crystal; symmetry; method; density [g cm⁻³]; energy relative to the most stable decomposition products [meV/atom]; cohesive energy [eV atom⁻¹]
hexagonal YV4S8; P63/mmc; r²SCAN; 3.70; 72; 4.92
monoclinic Bi2PtO6; P21/c; r2SCAN+rVV10; 9.84; 83; 4.12